DFT results

1. monoclinic C$_{3}$Ta$_{2}$Ti$_{2}$W$_{2}$ in #12: r2SCAN meta-GGA mean distance from the W site to its 3 nearest neighbours 2.115 Å